- gaseous nPr⁻, singlet, anion of: propyl radical: ωB97X-D3(BJ) (remark: the ion is at best metastable) ZPE 2.370 eV
- clean Cu(111) surface, recoil ejection of Cu from the surface, one recoil event of 5.187 eV, momentum normal to the surface and toward the vacuum, outermost Cu held to the surface by 9 Cu–Cu bonds, 0.66 nm² cell at 0 K: r²SCAN molecular dynamics (remark: may be off, as the trajectory didn't conserve energy well) normal translational energy E_n of Cu at time 132.1 fs 0.73 eV, normal translational energy E_n of Cu at time 167.97 fs 0.52 eV
- gaseous Zn(SH)2, name: bis(sulfanyl)zinc: binary-encounter-Bethe (BEB) theory on Hartree-Fock orbitals with an ωB97M-V threshold (remark: not checked against measurements) maximum total electron-impact ionization cross section 10.8 Å², electron energy at the ionization cross section maximum 64 eV
- w-Al0.75Sc0.25N:(Mg,O) with Mg substituting 2.08% of cations and O substituting 2.08% of anions, 0 GPa, one Al35Sc12MgN47O quasirandom supercell, spatially uniform +P to −P switching through P6_3/mmc: r²SCAN+rVV10 volume per cation site at the transition state 21.46 Å3, transition-state c/a ratio 1.298, calculated bandgap (at the transition state) 2.28 eV
- a-Si3N4 surface bearing 4.3 NH2 groups and 4.3 NH groups per nm², reaction N-H* + IiPr → N* and (IiPr·H)* (IiPr = 1,3-diisopropylimidazol-2-ylidene), slab cell with a surface area of 2.33 nm²: HSE06-D3(BJ)//r²SCAN+rVV10 (remark: not checked against measurements; its edge-sharing tetrahedra may be unusually reactive; one patch of a glass that a learned potential made; the slab has a lower form) reaction energy before product desorption, relative to the separated reactants -0.86 eV
- polar orthorhombic (Pca21) HfO2 with Al on 12.5% of the cation sites and compensating vacancies on 3.12% of the O sites, (001) film, 0% biaxial strain, Hf28Al4O62 SQS cell, single domain, axis 1 = long axis, axis 3 ∥ P (fluorite reference): r²SCAN+rVV10 (remark: not checked against measurements; a more distorted form of the stress-free polar phase is lower) second-order elastic constant C44 85 GPa, second-order elastic constant C55 49 GPa, second-order elastic constant C66 100 GPa
- bare C54-TiSi2(001), C atom (bonded to 2 F and C) of intact adsorbed hexafluorobutadiene, coverage 0.64 per nm²: r²SCAN ΔSCF on r²SCAN+rVV10 geometries (remark: its lab check passed, but had no case like this; the thin slab distorts; the surface is metastable, as it has a lower form; at best metastable, as a reacted form is lower) E_B(C 1s) (E_F = 0, calibrated to one experimental line) 289.15 eV
- wurtzite AlN(0001) thin-film capacitor with its top and bottom Pt(111) electrodes shorted together, single-domain film of 8 cation layers, abrupt interfaces, fcc-Pt coherently strained to the film: r²SCAN+rVV10 (remark: not checked against measurements; an electrode reconstructed) out-of-plane zero-field polarization of the structure at the film center, relative to the layered hexagonal phase 135.1 μC/cm², electric flux density D at mid-thickness of the film 135.1 μC/cm², out-of-plane strain at the film centre with respect to bulk constrained to the same in-plane lattice 0.1 %